Calculated properties

Compound & Symmetry & Case & Method & Remark & Orbital magnetoresistance with the field perpendicular to the current (three-axis average, field × mean free path = 100 T nm) [%] & Orbital magnetoresistance with the field perpendicular to the current (three-axis average, field × mean free path = 1000 T nm) [%] & Ordinary (orbital) longitudinal magnetoresistance averaged over three axes at a field–mean-free-path product of 100 T nm [%] & Ordinary (orbital) longitudinal magnetoresistance averaged over three axes at a field–mean-free-path product of 1000 T nm [%] \\
\hline
Ti6O & P-31c & r2SCAN structure & r²SCAN + Boltzmann transport with a constant mean free path & not checked against measurements & 3.1 & 51 & 1.6 & 22 \\
CaZnSi & P63/mmc & r2SCAN structure & HSE06 + Boltzmann transport with a constant mean free path & not checked against measurements; its Fermi surface is small, so slight doping could change this greatly & 2.7 & 170 & 0.20 & 3.4 \\
hexagonal YPtP & P-6m2, #187 & relaxed using the r2SCAN functional & HSE06 + Boltzmann transport with a constant mean free path & not checked against measurements & 0.26 & 12 & 0.035 & 2.3 \\
tetragonal Rh$_{3}$P$_{2}$ & P-4m2, #115 & relaxed using the r2SCAN functional & HSE06 + Boltzmann transport with a constant mean free path & not checked against measurements; the lattice has imaginary phonons at 295 K in one or more functionals & 0.49 & 19 & 0.24 & 9.7 \\